Calculations on Al₂B₂N₃As (Pmm2, orthorhombic) (at 6 GPa) with rVV10 yield a lattice constant a of 3.013 Å, a unit-cell parameter b of 6.215 Å, a unit cell dimension c of 5.293 Å, a volumetric mass density of 3.226 g/cc, a mean nearest-neighbour (NN) spacing of 1.685 Å and a minimum first-shell distance around As of 1.911 Å.
With DFT-PBE, we obtain for MgZnSe₂ (R-3m, rhombohedral) a lattice constant a of 3.850 Å, a unit cell dimension c of 18.84 Å, a volumetric mass density of 5.100 g/cc and a mean nearest-neighbour (NN) spacing of 2.707 Å.
Calculations on Cd₆Se₅Te (Cm, monoclinic) (+0.75% biaxial strain in the (010) plane) with DFT-r2SCAN yield a lattice constant a of 22.96 Å, a unit-cell parameter b of 4.359 Å, a unit cell dimension c of 7.225 Å, a volumetric mass density of 5.497 g/cc, a mean nearest-neighbour (NN) spacing of 2.677 Å and a minimum first-shell distance around Cd of 2.650 Å.
Calculations on LuRu3B2 (P6/mmm) (-1.5% biaxial strain in the (0001) plane) with DFT-r2SCAN yield a lattice constant a of 5.364 Å, a unit cell dimension c of 3.041 Å, a volumetric mass density of 10.95 g/cc, a mean nearest-neighbour (NN) spacing of 2.315 Å, a minimum first-shell distance around Lu of 3.041 Å and a longest Lu bond length in the first coordination shell of 3.097 Å. Measurements on unstrained LuRu3B2 (hexagonal CeCo3B2 type, P6/mmm) find a = 5.454 Å.
Calculations on Zr3N2O3 (Cmc21) with DFT-PBEsol yield a lattice constant a of 3.952 Å, a unit-cell parameter b of 10.69 Å, a unit cell dimension c of 10.72 Å, a volumetric mass density of 5.128 g/cc, a mean nearest-neighbour (NN) spacing of 2.071 Å and a minimum first-shell distance around Zr of 2.044 Å.
With DFT-PBEsol, we obtain for ScBa₂NbO₆ (P4/mmm, tetragonal) (+1.5% biaxial strain in the (001) plane) a lattice constant a of 4.160 Å, a unit cell dimension c of 8.200 Å, a volumetric mass density of 5.949 g/cc, a mean nearest-neighbour (NN) spacing of 2.181 Å, a minimum first-shell distance around Nb of 1.927 Å and a longest Nb bond length in the first coordination shell of 2.080 Å.
With DFT-PBEsol, we obtain for WTaGeSi₃ (P4mm, tetragonal) a lattice constant a of 3.255 Å, a unit cell dimension c of 8.074 Å, a volumetric mass density of 10.13 g/cc, a mean nearest-neighbour (NN) spacing of 2.640 Å, a minimum first-shell distance around Ta of 2.659 Å and a longest Ta bond length in the first coordination shell of 2.733 Å.
Calculations on WHfTe₄ (P3m1, trigonal) (at 4 GPa) with rev-vdW-DF2 yield a lattice constant a of 3.658 Å, a unit cell dimension c of 13.14 Å, a volumetric mass density of 9.515 g/cc, a mean nearest-neighbour (NN) spacing of 2.786 Å, a minimum first-shell distance around Te of 2.749 Å and a longest Te bond length in the first coordination shell of 2.830 Å.
With r2SCAN+D3(BJ), we obtain for AlB₃N₃As (P3m1, trigonal) (at 4 GPa) a lattice constant a of 2.648 Å, a unit cell dimension c of 13.58 Å, a volumetric mass density of 3.550 g/cc, a mean nearest-neighbour (NN) spacing of 1.747 Å, a minimum first-shell distance around As of 2.165 Å and a longest As bond length in the first coordination shell of 2.165 Å.
Calculations on Ti₃NiSi₄ (Pm, monoclinic) (+0.75% biaxial strain in the (001) plane) with DFT-PBEsol yield a lattice constant a of 4.976 Å, a unit-cell parameter b of 3.900 Å, a unit cell dimension c of 5.839 Å, a volumetric mass density of 4.746 g/cc, a mean nearest-neighbour (NN) spacing of 2.436 Å and a minimum first-shell distance around Ni of 2.281 Å.
Calculations on Mo5Ni (Cmmm) (at 7.5 GPa) with DFT-PBEsol yield a lattice constant a of 3.167 Å, a unit-cell parameter b of 12.66 Å, a unit cell dimension c of 4.259 Å, a volumetric mass density of 10.47 g/cc, a mean nearest-neighbour (NN) spacing of 2.600 Å and an average Mo-site bond length (14 nearest neighbors) of 2.825 Å.
With r2SCAN+rVV10, we obtain for SnO (Pmn2₁, orthorhombic) a lattice constant a of 3.304 Å, a unit-cell parameter b of 5.765 Å, a volumetric mass density of 5.880 g/cc, a mean nearest-neighbour (NN) spacing of 2.118 Å, a minimum first-shell distance around Sn of 2.118 Å and a longest Sn bond length in the first coordination shell of 2.127 Å. In experiments on SnO (tetragonal, P4/nmm), the density is 6.446 g/cm³ (273 K).